Calculated properties

formula & symmetry & case & method & cell volume per atom [Å³ per atom] \\
\hline
trigonal HfPt₃S₈ (hafnium platinum sulfide) & P3̄m1 & (0001)-plane biaxial strain: -1.5% & rVV10 & 19.9 \\